Simulation summary

| formula | case | functional | remark | result |
|---|---|---|---|---|
| α-AlF3(01-12) at its sixfold site | reaction Al(N2H4)* + N2H4(g) → Al(N2H4)2* at a top Al atom (originally bonded to 6 F), 1.92 nm² cell | r²SCAN+rVV10 | not checked against measurements; a state may be metastable | energy of reaction for ligand uptake 0.01 eV |
| wurtzite Zn$_{0.67}$Mg$_{0.33}$O doped with Si (4.17% of cation sites), charge-compensated by cation vacancies (4.17% of cation sites) | stress-free, one quasi-random Zn28Mg16Si2O48 cell | GGA-PBEsol | not checked against measurements | longitudinal acoustic velocity along c (open circuit) 6.33 km/s |
| interstitial hydrogen in amorphous indium tin zinc oxide (In:Sn:Zn = 1:1:1) | charge +1, as a hydroxyl whose O is bonded to In at 2.13 Å, In at 2.21 Å, In at 2.24 Å, with the next O 1.79 Å from H | r²SCAN | a learned potential made the glass; this method's wavenumbers just missed their lab check | O-H stretching mode frequency (harmonic) 3349 1/cm; oxygen–hydrogen bond length 0.985 Å; Bader charge of H 0.63 e |
| near-interface In_As in the HfO$_2$/In-terminated InAs(001) system | 8.2 Å into the InAs from interface 1, the upper cation-terminated (001) face of InAs against HfO2, at a site bonded to 4 In | HSE06 | one site in one model | net magnetic moment (spin only) in charge state +3 1 μ_B; d$_{min}$ of the In atom (bond to In, q = +3) 2.927 Å; IAO-based partial atomic charge on In at total charge +3 0.21 e; largest atomic Hirshfeld spin population, on In, charge state +3 0.24 μ_B |
| oxygen vacancy near the a-SiO$_2$/β-Ga$_2$O$_3$($\bar{2}$01) interface | 0.9 Å into the β-Ga2O3 from interface 2, total charge +1, reaction: H in the O vacancy → the vacancy + H on a nearby anion | HSE06 | one path at one site in one model; the products have a lower arrangement; not checked against measurements | reverse reaction barrier 0.51 eV; ΔE$_{rxn}$ 1.03 eV |
| a Si vacancy with added 3 H near the interface of Si4O5N2 on Si(001) | 1.0 Å into the Si from interface 1 | HSE06 | one site in one model; this method missed its lab check | thermodynamic transition level ε(+1/0) relative to the Si valence band maximum 0.59 eV; thermodynamic transition level ε(0/-1) relative to the Si valence band maximum 1.01 eV |
| an O vacancy near the interface of HfO2 on Ga-terminated GaAs(001) | 0.1 Å into the GaAs from interface 1, the upper cation-terminated (001) face of GaAs against HfO2, total charge 0, reaction: the O vacancy + H2 → 2 H on its cations | HISS + transition-state theory with a kT/h prefactor | one path at one site in one model; not checked against measurements | log10 of the ZPE-corrected forward rate constant in s⁻¹ at 125 °C -7.5; log10 of the ZPE-corrected forward rate constant in s⁻¹ at 400 °C 1.1 |
| inward diffusion of H at the Si-terminated TaSi2(10-12) surface | 1.0 H atoms/nm², from its most stable site up to 2.15 Å deep to that 2.15 to 4.3 Å deep | RPBE on rescaled rev-vdW-DF2 geometries | not checked against measurements; not the effective barrier, as the route passes a lower minimum that would trap the atom | saddle-point energy relative to the initial site, ZPE not included 0.48 eV |